Compound & Space group & Case & Functional & Remark & Result \\
\hline
clean c-TaN(100) with a distorted structure & - & C atom (bonded to H, 2 C and Zr; one of 5 alike) of intact adsorbed ZrCp(NMe2)3, coverage 0.65 per nm² & r2SCAN+rVV10 & the thin slab distorts; the surface is metastable, as it has a lower form & carbon–hydrogen bond length 1.08 Å; r(C-C) 1.41 Å; carbon–zirconium bond length 2.70 Å; z − z(top heavy atom of the adsorbate-free surface) 4.7 Å \\
Co & P63/mmc & in tension along [0001], other stresses relaxed & DFT (PBEsol) & - & ΔV/V$_0$ at 1% tensile strain 0.6 %; ΔV/V$_0$ at 2.5% tensile strain 1.5 %; ΔV/V$_0$ at 5% tensile strain 3.1 %; ΔV/V$_0$ at 7.5% tensile strain 4.7 %; ΔV/V$_0$ at 10% tensile strain 6.5 % \\
GaAs(110) (clean surface) & - & etch step *AsH + HF(g) → F (on 1 Ga) + *AsH-H (HF splitting its H-F bond; once the site has reacted with 1 HF), 1.35 nm² cell & RPBE//r2SCAN+rVV10 & not checked against measurements & initial-state adsorption energy E$_{ad}$ (negative for binding) -0.43 eV; reaction energy from separated reactants to product 0.25 eV \\
vacant oxygen site near the boundary between the HfO$_2$ overlayer and gallium-terminated GaAs(001) & - & 1.1 Å into the amorphous HfO2 from interface 2, the lower cation-terminated (001) face of GaAs against HfO2, at a site bonded to 1 Ga + 2 Hf & r2SCAN meta-GGA & one site in one model; shallow levels aren't counted; includes a wider rearrangement of the stack; the defect moves or rebonds away from this site; a lower structure may be missing & stable charge from the valence band maximum to the conduction band minimum of GaAs 2 e \\
gaseous FeCl(CO)4 & - & name: tetracarbonylchloroiron & binary-encounter-Bethe (BEB) theory on G0W0 levels//ωB97X-D3(BJ) & not checked against measurements & total electron-impact ionization cross section at 10 eV 0.185 Å²; total electron-impact ionization cross section at 12 eV 0.897 Å²; total electron-impact ionization cross section at 15 eV 2.18 Å²; total electron-impact ionization cross section at 20 eV 5.08 Å²; total electron-impact ionization cross section at 30 eV 10.7 Å²; total electron-impact ionization cross section at 50 eV 16.3 Å² \\
amorphous Ga-Zn oxide (Ga:Zn = 5:1) & - & Ga atom (bonded to 6 O; 2.61 Å from the defect) at interstitial H (charge -1; as H on metal; nearest metals Ga at 1.6 Å, Ga at 2.3 Å, Ga at 2.6 Å, Ga at 3.0 Å and Ga at 3.2 Å) & LAK on r2SCAN geometries & such values missed their lab check; a learned potential made the glass; usually not the lowest form at this charge & ⁷¹Ga C_Q 16.4 MHz \\
SiO$_2$ film on the Si(111) substrate & - & Si atom (bonded to 4 Si at 2.36 to 2.42 Å; 2.4 Å from the defect's centre; 1.5 Å into the Si from the interface) at a Si vacancy (charge 0; 0.9 Å into the Si from the interface) in a stack & HSE06 ΔSCF & atoms' shifts narrowly missed their lab check; one small model of the interface; the frozen core made Si's shifts 12% too large in test molecules & Si 2p core-level shift relative to the mean binding energy inside defect-free Si -0.12 eV \\
Mo(211) surface carrying 8.3 adsorbed bromine atoms per nm², with no termination before adsorption & - & reaction 1/2 Br2(g) → Br(surface), 0.97 nm² cell & r2SCAN+rVV10 & this method missed its lab check; r2SCAN+rVV10's magnetism here may be an artefact & avg. reaction energy, zero to current coverage -2.92 eV; mean reaction energy between 6.2 nm⁻² and this coverage -2.46 eV \\
SiH$_3$Cl* → SiH$_2$Cl* + H* on Ni/Si-terminated NiSi(111) with 8.6 preadsorbed CO per nm² & - & 1.16 nm² cell & r2SCAN+rVV10//rev-vdW-DF2 & the same calculation in rev-vdW-DF2 missed its lab check on clean surfaces' barriers; the surface itself rearranges; the layer rearranges into a higher form than its reference, and a lower one may exist & reverse activation barrier from the separately adsorbed products 1.19 eV \\
amorphous In-Ga-O with In:Ga = 2:1 & - & O atom (bonded to 2 In and 2 Ga at 1.90 to 2.30 Å), defect-free, quenched sample 4 & r2SCAN with semicore states & such values missed their lab check; a learned potential made the glass & ¹⁷O quadrupole coupling constant (C_Q) 2.93 MHz \\
single Co adatom on Cu(111) with 0.25 ML Ni substituted into the top layer & - & - & transition-state theory on PBEsol with r2SCAN+rVV10's prefactor & not checked against measurements; the added element's arrangement is assumed & surface-diffusion hop rate per path, lowest-barrier direction, 25 °C 240000 s⁻¹; surface-diffusion hop rate per path, lowest-barrier direction, 100 °C 6.1e+06 s⁻¹; surface-diffusion hop rate per path, lowest-barrier direction, 250 °C 2.4e+08 s⁻¹; surface-diffusion hop rate per path, lowest-barrier direction, 400 °C 1.8e+09 s⁻¹ \\
amorphous Ga-Zn-O with Ga:Zn = 1:5 & - & Zn atom (bonded to 5 O at 2.01 to 2.18 Å), defect-free, quenched sample 4 & LAK on r2SCAN geometries & such values missed their lab check; a learned potential made the glass & electric quadrupole interaction constant C_Q(⁶⁷Zn) 14.8 MHz \\
CH$_4$ adsorbed on α-quartz SiO$_2$(10-10) with 7.6 vicinal silanols per nm² & - & coverage 0.76 per nm², intact & r2SCAN+rVV10 & this method missed its lab check & E$_{slab}$+ads − E$_{slab}$ − E$_{ads}$,free -0.14 eV \\
HfO2 & Pca21 & Y on Hf's site next to a vacancy of O, charge +2, spin 1/2, on the O site with 3 Hf at a mean 2.10 Å, about C1 symmetry, nucleus: Hf with 7 O at 2.05 to 2.21 Å, 2.13 Å from the atom with the most spin & PBEsol on HSE06 geometries & the electron may be partly the host's own & net unpaired spin inside the atomic Voronoi polyhedron -0.012 electrons \\
atomic H coadsorbed with a pre-existing I adlayer (6.9 atoms nm⁻²) on Si-terminated NiSi$_2$(111) & - & 1.15 nm² cell & optB88-vdW//rev-vdW-DF2 & the same calculation in rev-vdW-DF2 missed its lab check on clean surfaces & ΔE$_{form}$, H$_2$(g) reference -0.26 eV; ΔE$_{ads}$ relative to the clean surface (positive = weaker adsorption) 0.04 eV \\
amorphous HfO$_2$ on an amorphous SiO$_2$ substrate & - & Hf atom (bonded to 5 O at 1.99 to 2.15 Å; 4.9 Å from the defect's centre; 0.8 Å into the amorphous HfO2 from the interface) at interstitial O (charge 0; 0.3 Å into the amorphous HfO2 from the interface) in a stack & PBEsol ΔSCF on HSE06 geometries & atoms' shifts narrowly missed their lab check; one small model of the interface; a lower structure may be missing; the frozen core made Hf's shifts 21% too large in test molecules & Hf 4f binding energy shift relative to the average inside the defect-free amorphous HfO$_2$ 0.19 eV; Hf 4f binding energy shift due to initial-state effects, relative to the line averaged over the interior of the amorphous HfO$_2$ before the defect is introduced -0.01 eV; Hf 4f final-state shift, referenced to the mean peak position in the interior of the pristine amorphous HfO$_2$ 0.20 eV \\